First-principles data

crystal  space group  system  method  result
La5Au2Sn  I4/mcm, tetragonal  -  DFT-r2SCAN  lanthanum 5d density of states at the Fermi energy per eV per lanthanum atom 0.96; lanthanum 4f density of states at the Fermi energy per eV per lanthanum atom 0.11; gold 5d density of states at the Fermi energy per eV per gold atom 0.071; tin 5s density of states at the Fermi energy per eV per tin atom 0.034; tin 5p density of states at the Fermi energy per eV per tin atom 0.26
Rb2KAlH6  Fm-3m, cubic  -  r2SCAN shifted to the HSE06 gap  long-wavelength index of refraction 1.71; clamped-ion dielectric permittivity ε(∞) 2.92; real refractive index (589 nm) 1.75; reciprocal dispersive power 27; threshold energy for direct absorption of 1 per micrometer 4.85 eV; calculated E_onset − Eg 0.87 eV
La3MgC4  C2/m, monoclinic  -  DFT-r2SCAN  unscreened Drude plasma energy 3.20 eV; lowest bare plasma energy over all polarisations 2.99 eV; ħω of the lowest plasmon 12.78 eV; solar absorptance of an opaque sample 50 %; visible light transmission (VLT) through a 10 nm film 37 %; width of the hyperbolic region 0.00 eV
K4BaF6  R-3c  -  r2SCAN+SOC  electronic band gap at the r2SCAN+SOC level 6.19 eV
BaGa2SiO6  C2/c, monoclinic  -  DFT-r2SCAN  D_calc 4.53 g/cm3
Zr2RhAs  P2_1/m, monoclinic  -  DFT-r2SCAN  reflectance at a wavelength of 450 nm 46 %; reflectance at a wavelength of 550 nm 46 %; reflectance at a wavelength of 633 nm 47 %; reflectance at a wavelength of 650 nm 48 %
Am2CrGa6  Fm-3m, cubic  -  DFT-r2SCAN  ΔHf -0.4 eV atom⁻¹
Hf3Pt3As4  I-43d, cubic  -  DFT-r2SCAN  4p orbital population per As atom (occupied states) 3.7; DOS-weighted average of E − E_VBM over occupied As 4p states -3.47 eV
Hf4Ni2SbAs  Pm, monoclinic  -  DFT-r2SCAN  CIELAB lightness L* 71; CIELAB red-green coordinate a* 3; b* (CIELAB color) 1; CIELAB chroma C* 4
ZrTiPt6  P4/mmm, tetragonal  -  DFT-r2SCAN  real part of the relative permittivity at 633 nm 22; ε2 at 633 nm 37
Fe2NiInN  P4/mmm  -  DFT-r2SCAN  ΔHf -0.1 eV atom⁻¹
Mg2Pd5Au  Pbam  -  DFT-r2SCAN  dNN(Mg–Pd) 2.75 Å; dNN(Pd–Au) 2.79 Å
Ti3TaN  C2/m, monoclinic  -  DFT-r2SCAN  K0 173 GPa
NaCuCdF6  P-31c  -  DFT-r2SCAN  me* (∥ ab) 31 mₑ; electron mass parallel to the c-axis 49 mₑ
ThS2  Fm-3m, cubic  -  r2SCAN+SOC  electronic band gap at the r2SCAN+SOC level 2.94 eV
Ir2Zn2Ga  P4/mbm, tetragonal  iridium-193 Mössbauer spectra  DFT-r2SCAN  iridium isomer shift referenced to metallic iridium -0.54 mm/s